Calculated properties

Q: What does DFT (PBEsol) give for tetragonal lead metastannate (PbSnO₃) in I4/mcm, No. 140 (-1.5% biaxial strain parallel to (001))?
A: The E_strained − E_unstrained is 5.076 meV/atom and the mean in-plane stress (negative in compression) is -3.933 GPa.

Q: What does DFT (PBEsol) give for tetragonal YbLa₂O₄I in P4/mmm, No. 123 (+1% biaxial strain parallel to (001)) (remark: 4f levels left out)?
A: The E_strained − E_unstrained is 2.108 meV/atom and the mean in-plane stress (negative in compression) is 1.919 GPa.

Q: What does PET-OMAD-S (machine-learned potential) give for monoclinic In₃GaAl₆As₆Sb₄ in C2, No. 5 (uniaxial ε_[100] = +2%, ε⊥ = 0)?
A: The E_strained − E_unstrained is 2.686 meV/atom and the uniaxial stress (+ tensile, − compressive) is 1.591 GPa.

Q: What does DFT (PBEsol) give for C54 RuAl₂ (-2% biaxial strain parallel to (001))?
A: The E_strained − E_unstrained is 13.66 meV/atom and the mean in-plane stress (negative in compression) is -8.358 GPa.

Task: estimate the r²SCAN+D3(BJ) result for Mo3S4Te2 in P3m1 (-3% biaxial strain in the (0001) plane).
Answer: E_strained − E_unstrained 30.25 meV/atom and mean in-plane stress (negative in compression) -8.056 GPa

Q: What does PET-OMat-S (machine-learned potential) give for orthorhombic EuAu in Cmcm, No. 63 (-1.6% biaxial strain parallel to (001))?
A: The E_strained − E_unstrained is 2.386 meV/atom and the mean in-plane stress (negative in compression) is -0.901 GPa.

Task: estimate the PET-OMat-S (machine-learned potential) result for trigonal Hf₃B₂N in P3̄m1, No. 164 (uniaxial [0001] strain of -1.2%).
Answer: E_strained − E_unstrained 1.318 meV/atom and uniaxial stress (+ tensile, − compressive) -2.682 GPa

Q: What does PET-OMat-S (machine-learned potential) give for hexagonal Fe₂GaC in P6̄m2, No. 187 (-2% biaxial strain parallel to (101̄0)) (remark: doubtful)?
A: The E_strained − E_unstrained is 7.642 meV/atom and the mean in-plane stress (negative in compression) is -5.891 GPa.

Q: What does PET-OMat-S (machine-learned potential) give for KCO2H in Cmcm (+1% biaxial strain in the (100) plane)?
A: The E_strained − E_unstrained is 0.313 meV/atom and the mean in-plane stress (negative in compression) is 0.326 GPa.

Q: What does DFT (r2SCAN) give for rhombohedral HgCdSTe in R3m, No. 160 (+1% biaxial strain parallel to (0001))?
A: The E_strained − E_unstrained is 1.211 meV/atom and the mean in-plane stress (negative in compression) is 0.727 GPa.

Q: What does EAM (force field) give for orthorhombic MoPd₄Ag in Pmmm, No. 47 (ε_biax = +2.4% in the (010) plane, all other strains zero)?
A: The E_strained − E_unstrained is 16.05 meV/atom and the mean in-plane stress (negative in compression) is 6.389 GPa.

Q: What does PET-OMat-S (machine-learned potential) give for tetragonal Fe₂Co₃Cu₃ in P4̄m2, No. 115 (uniaxial [110] strain of +2%)?
A: The E_strained − E_unstrained is 2.313 meV/atom and the uniaxial stress (+ tensile, − compressive) is 3.133 GPa.

Task: estimate the MACE-MPA-0 (machine-learned potential) result for CaFeNiSi2 in I-4m2 (-2% biaxial strain in the (001) plane).
Answer: E_strained − E_unstrained 6.714 meV/atom and mean in-plane stress (negative in compression) -3.528 GPa

Task: estimate the DFT (PBEsol) result for KBa2BiO5 in Immm (-0.5% biaxial strain in the (010) plane).
Answer: E_strained − E_unstrained 0.498 meV/atom and mean in-plane stress (negative in compression) -0.865 GPa

Task: estimate the rev-vdW-DF2 result for Ge2As2Te5 in P-3m1 (+1.5% uniaxial strain along [0001]).
Answer: E_strained − E_unstrained 0.637 meV/atom and uniaxial stress (+ tensile, − compressive) 0.501 GPa

Q: What does EAM (force field) give for orthorhombic Au₃Cu in Pmmn, No. 59 (-0.8% biaxial strain parallel to (001))?
A: The E_strained − E_unstrained is 0.808 meV/atom and the mean in-plane stress (negative in compression) is -1.048 GPa.

Q: What does PET-OMAD-S (machine-learned potential) give for Be2SSe in I-42d (-1% biaxial strain in the (100) plane)?
A: The E_strained − E_unstrained is 1.365 meV/atom and the mean in-plane stress (negative in compression) is -1.482 GPa.

Task: estimate the PET-OMAD-S (machine-learned potential) result for KAgC2N2 in R-3m (-3% uniaxial strain along [1-100], other dimensions held).
Answer: E_strained − E_unstrained 1.007 meV/atom and uniaxial stress (+ tensile, − compressive) -0.403 GPa

Q: What does PET-OMat-S (machine-learned potential) give for monoclinic Zr₂Ir₂Al₃Ga in Cm, No. 8 (+2% biaxial strain parallel to (010))?
A: The E_strained − E_unstrained is 7.269 meV/atom and the mean in-plane stress (negative in compression) is 3.173 GPa.

Task: estimate the PET-MAD-S 1.6 (machine-learned potential) result for parkerite-type Pd₃Bi₂Se₂ (uniaxial ε_[001] = +1.5%, ε⊥ = 0).
Answer: E_strained − E_unstrained 1.048 meV/atom and uniaxial stress (+ tensile, − compressive) 0.966 GPa

Task: estimate the hybrid DFT (HSE06) result for tetragonal PtMn in P4/mmm, No. 123 (uniaxial [100] strain of +1.5%).
Answer: E_strained − E_unstrained 1.735 meV/atom and uniaxial stress (+ tensile, − compressive) 2.162 GPa

Q: What does rev-vdW-DF2 give for rhombohedral SiCl₃ in R3̄, No. 148 (+0.75% shear, axes [11̄00] and [112̄0])?
A: The E_strained − E_unstrained is 0.036 meV/atom and the shear stress is 0.055 GPa.

Q: What does DFT (PBEsol) give for Tl3AsSe3 in R3m (+1.5% uniaxial strain along [1-100])?
A: The E_strained − E_unstrained is -0.213 meV/atom and the uniaxial stress (+ tensile, − compressive) is -0.046 GPa.

Task: estimate the hybrid DFT (HSE06) result for NbMoCr3C2 in Cm (-1% uniaxial strain along [001]).
Answer: E_strained − E_unstrained 0.592 meV/atom and uniaxial stress (+ tensile, − compressive) -1.772 GPa

Task: estimate the PET-OMat-S (machine-learned potential) result for tetragonal CsMg₄SbAs₂ in P4/mmm, No. 123 (ε_biax = +2% in the (100) plane, all other strains zero).
Answer: E_strained − E_unstrained 3.917 meV/atom and mean in-plane stress (negative in compression) 1.027 GPa

Task: estimate the rev-vdW-DF2 result for SnClI in Pnma (+0.5% uniaxial strain along [010]).
Answer: E_strained − E_unstrained 0.059 meV/atom and uniaxial stress (+ tensile, − compressive) 0.123 GPa

Q: What does PET-OMAD-S (machine-learned potential) give for Sc2Bi2TeSe in P4mm (-1% biaxial strain in the (100) plane)?
A: The E_strained − E_unstrained is 1.486 meV/atom and the mean in-plane stress (negative in compression) is -0.930 GPa.

Task: estimate the DFT (r2SCAN) result for hexagonal TiSiC₂ in P6₃mc, No. 186 (uniaxial [112̄0] strain of +0.75%).
Answer: E_strained − E_unstrained 0.604 meV/atom and uniaxial stress (+ tensile, − compressive) 2.259 GPa

Task: estimate the MACE-MPA-0 (machine-learned potential) result for monoclinic La₄Co₂ZnCd₂ in Pm, No. 6 (+3% biaxial strain parallel to (001)).
Answer: E_strained − E_unstrained 9.862 meV/atom and mean in-plane stress (negative in compression) 1.988 GPa

Q: What does DFT (PBEsol) give for Sn5SSe3Te in I4mm (-2% uniaxial strain along [001])?
A: The E_strained − E_unstrained is 3.448 meV/atom and the uniaxial stress (+ tensile, − compressive) is -2.224 GPa.

Task: estimate the PET-OMat-S (machine-learned potential) result for orthorhombic Fe₃CoPt₄Ni₄ in Pmm2, No. 25 (+5.4% shear, axes [001] and [100]).
Answer: E_strained − E_unstrained 14.61 meV/atom and shear stress 6.777 GPa

Task: estimate the DFT (r2SCAN) result for triclinic SrCaTi₄O₁₀ in P1, No. 1 (-3% biaxial strain parallel to (100)).
Answer: E_strained − E_unstrained 16.00 meV/atom and mean in-plane stress (negative in compression) -6.579 GPa